bare Mo(110) versus amorphous Si₃N₄ with 4.3 NH₂ and 4.3 NH per nm², initial uptake of MoCl5 after the inhibitor aniline (100 Pa; a layer with a one-molecule gap in each cell wherever it stays), under 10 Pa of precursor by transition-state theory on rev-vdW-DF2//r2SCAN+rVV10 (no better than guessing on published processes) (remark: this method missed its lab check on sticking probabilities; first steps on ideal surfaces, not a film's selectivity; one patch of a glass that a learned potential made; the slab has a lower form; this approach missed its lab check on selectivity; uptake on Mo(110) may be too high; uptake on Si3N4 may be too high) → log10 of the uptake rate on Mo(110) over that on Si3N4 (250 °C) 0.0, log10 of the uptake rate on Mo(110) over that on Si3N4 (400 °C) 0.5
antiparallel SnS₂ homobilayer with the stacking sequence AbC CbA, bottom-up stacking notation, uppercase anions by optB86b-vdW (remark: not checked against measurements; sensitive to the choice of valence shells) → energy relative to AbC AcB stacking 82.91 meV per unit cell, interlayer spacing between the facing atomic planes 3.695 Å